DFT results

dissociation of cyclo[C(CH3)(SiCl2)CHCHCHCH]* into cyclo[C(CH3)(SiCl)CHCHCHCH]* and Cl* on Sc/Si-terminated ScSi(010) (c < a < b setting) | rev-vdW-DF2 (remark: the saddle is mainly another motion than the bond's breaking; further bonds break past the saddle) | length of the breaking Si-Cl bond in the transition state 2.32 Å | ν_imag of the transition state (magnitude, slab frozen) 48 cm⁻¹ | transition-state net Bader charge of the adsorbate -1.12 e
AlN(10-10) (clean surface), N atom (in C8H24N4Ta; bonded to 2 C and Ta, and to Al of the surface; one of 2 alike) of reacted Ta(NMe2)5 (split into C8H24N4Ta (on Al and N) and C2H6N (on Al)), 0.59 nm⁻² coverage | PBEsol ΔSCF on r2SCAN+rVV10 geometries (remark: not checked against measurements; other products may be lower) | core-level N 1s binding-energy shift relative to N bonded to 2 C and Ta in gaseous Ta(NMe2)5, a mean over 5 such atoms 1.23 eV
Ni_4/SiO2(101) (α-cristobalite, 2.4 OSiMe3 nm⁻², 2.4 OH nm⁻²), non-reacted adsorption configuration | DFT-PBEsol (remark: the same calculation in r2SCAN+rVV10 missed its lab check; may include a change of the surface itself; an atom lies within the surface; rests on an intact structure that is metastable against reacting with the surface; the flat form isn't level) | energy of the heaped or upright form relative to the flat-lying form 0.01 eV
Ni→Al substitution (Ni in place of Al) at the Σ3 (112)[1-10] symmetric tilt GB in CsCl-structure RhAl, 1 solute atom per 0.87 nm² | RPBE (remark: not checked against measurements) | Rice-Wang change in work of separation per solute atom, solute left in its as-cleaved position (negative if embrittling) 0.65 eV
the reactant complex of the gas-phase ligand exchange HfH(CH3O)3 + AlH3 → HfH2(CH3O)2 + AlH2(CH3O), singlet | ωB97M-V//ωB97X-D3(BJ) (remark: not checked against measurements) | H_rel (298 K, separated reactants as zero) -122.1 kJ mol⁻¹
HfSiO4 glass, reaction Hf-O + CH3OH → Hf-OCH3 + H-O of one molecule with one Hf-O bond, a single typical 2.02 Å bond between the attacked Hf (bound to 6 O) and the leaving O (bound to 3 Hf, angles to the bond 113° and 147°) | r2SCAN+rVV10 (remark: not checked against measurements; a learned potential made the glass; other bonds change too; the search is unsure in glasses with a metal) | energy of the molecular precursor state relative to the gas-phase molecule plus the empty glass 0.06 eV
Ta4N5 [I4/m, #87], Zr on the Ta site (ZrTa), Δμi ≤ 0 and vacancy E_f ≥ 0 as the only bounds on the rich limits, no limits from other compounds | DFT (r2SCAN) (remark: not checked against measurements) | Zr impurity formation energy in the Ta-rich limit, referenced to bulk Zr -1.33 eV | Zr impurity formation energy in the N-rich limit, referenced to bulk Zr -3.29 eV
a-In-Zn-O (cation ratio In:Zn = 5:1), O atom (bonded to 3 In and 1 Zn at 2.07 to 2.29 Å), melt-quench model no. 4, without defects | DFT (r2SCAN) (remark: such values missed their lab check; a learned potential made the glass) | ¹⁷O quadrupolar coupling constant C_Q 2.94 MHz | electric field gradient asymmetry parameter 0.87